{"compound": "reaction Y(NH2)2(g) + e⁻ → Y(NH2)⁺(g) + NH2(g) + 2e⁻", "method": "B2GP-PLYP-D3(BJ)//ωB97X-D3(BJ)", "remark": "not checked against measurements", "thermochemical threshold energy at 0 K [eV]": 9.66}
{"compound": "amorphous SiO2 with 4.1 OH per nm²", "system": "reaction [C4H9O3P]H* + RuCp2 → [C4H9O3P]Ru(C5H5)* + CpH (RuCp2 = bis(cyclopentadienyl)ruthenium) at a full inhibitor layer of butylphosphonic acid (bound by BuPO3H2 + OH* → PC4H10O3* + H2O; 3.4 per nm²), 1.45 nm² cell", "method": "r2SCAN+rVV10", "remark": "not checked against measurements; one patch of a glass that a learned potential made; the slab has a lower form", "transition-state energy (relative to the separated reactants) [eV]": 1.81, "activation barrier (from the adsorbed state) [eV]": 2.62, "reaction energy (from the separated reactants to the adsorbed products) [eV]": 0.60, "reaction energy (from the separated reactants to the separated products) [eV]": 1.66}
{"compound": "gaseous ZrF3(NMe2)⁻", "system": "doublet, anion of: (dimethylamido)trifluorozirconium", "method": "ωB97X-D3(BJ)", "Hirshfeld spin population on the dimethylamido ligand": 0.05}
{"compound": "the gas-phase dissociation CuF(dmap) → Cu(dmap) + F", "system": "dmap: 1-dimethylamino-2-propoxo", "method": "r2SCAN-D4//ωB97X-D3(BJ)", "remark": "not checked against measurements", "bond dissociation energy at 0 K [eV]": 4.88}
{"compound": "gas-phase reaction MgCp2(CO) → MgCp2 + CO", "method": "ωB97M(2)//PBE0-D3(BJ)", "remark": "not checked against measurements; a ligand is only loosely held", "bond dissociation enthalpy at 298 K [kJ/mol]": 4.8}
{"compound": "InGaZnO4 in a low-density amorphous state at 5.24 g/cm³", "system": "O atom (of those within 4 Å) whose 1s level changes most at an O vacancy holding two H (charge 0)", "method": "LAK ΔSCF on r2SCAN geometries", "remark": "not checked against measurements; a learned potential made the glass; some sites include a lasting rearrangement of the glass", "core-level O 1s binding-energy shift (relative to its element's mean in the defect-free film, mean over 8 sites) [eV]": 0.07, "core-level O 1s binding-energy shift (relative to its element's mean in the defect-free film, lowest of 8 sites) [eV]": -0.90, "core-level O 1s binding-energy shift (relative to its element's mean in the defect-free film, highest of 8 sites) [eV]": 0.85, "scatter (1σ) of the core-level O 1s binding-energy shift (over 8 sites) [eV]": 0.54}
{"compound": "wurtzite GaN", "system": "Al(Ga)–H(i) center, charge +1, Cs symmetry", "method": "PBEsol at r2SCAN's lattice", "bond length H-N (at the defect) [Å]": 1.024, "mean distance from Al to 4 N neighbours (for the defect's Al) [Å]": 1.893}
{"compound": "bare Ru(0001)", "system": "Cl atom (in ClSi; bonded to Si) of reacted Si2Cl6 (split into ClSi (on Ru), 3 × Cl (on Ru) and Cl2Si (on Ru)), coverage 0.99 per nm²", "method": "r2SCAN ΔSCF on r2SCAN+rVV10 geometries", "remark": "not checked against measurements; other products may be lower", "core-level Cl 2p3/2 binding-energy shift (relative to Cl bonded to Si in gaseous Si2Cl6, after adding the adsorbate-free surface's work function) [eV]": -2.14, "initial-state part of the Cl 2p3/2 shift (relative to Cl bonded to Si in gaseous Si2Cl6, after adding the adsorbate-free surface's work function) [eV]": 0.10, "final-state (screening) part of the Cl 2p3/2 shift (relative to Cl bonded to Si in gaseous Si2Cl6, after adding the adsorbate-free surface's work function) [eV]": -2.24}
{"compound": "the gas-phase dissociative ionization e⁻ + HfCl4(C2H4) → HfCl3(C2H4) + Cl⁺ + 2 e⁻", "method": "ωB97M-V//ωB97X-D3(BJ)", "remark": "not checked against measurements", "thermochemical threshold energy at 0 K [eV]": 17.16}
{"compound": "dissociative electron capture by gaseous ZrClBr2 to give ZrClBr⁻ and atomic bromine", "method": "PBE0-D3(BJ)//ωB97X-D3(BJ)", "remark": "not checked against measurements; a ground state's spin is unsure", "thermochemical threshold energy at 0 K [eV]": 3.25}
{"compound": "4H-SiC", "system": "Mn(Si), 4H polytype, quasi-cubic (k) Si site, charge -2, 5 unpaired electrons, no free-carrier scattering, 1e20 defects/cm³", "method": "HSE06 (partly with r2SCAN force constants) + T-matrix and Boltzmann transport", "remark": "the same calculation in r2SCAN missed its lab check on dopants that give free carriers; the defect's scattering is probably a little low; leaves out scattering by the defect's spin or reorientation", "mean phonon-defect scattering rate (2 THz) [ns⁻¹]": 0.21, "mean phonon-defect scattering rate (3 THz) [ns⁻¹]": 1.5, "mean phonon-defect scattering rate (4 THz) [ns⁻¹]": 10, "mean phonon-defect scattering rate (6 THz) [ns⁻¹]": 310, "mean phonon-defect scattering rate (8 THz) [ns⁻¹]": 87, "mean phonon-defect scattering rate (12 THz) [ns⁻¹]": 97}
{"compound": "Ir substituting for one Mo atom at a depth of 1.1 Å in Si-terminated tetragonal MoSi2(112)", "method": "BEEF-vdW on rescaled rev-vdW-DF2 geometries", "remark": "the same calculation in rev-vdW-DF2 missed its lab check on pure metals", "substitution energy (Ir taken from solid Ir, Mo returned to solid Mo) [eV]": -0.19, "segregation energy (from the like site 5.0 Å deep, negative if this site is favored) [eV]": -0.65}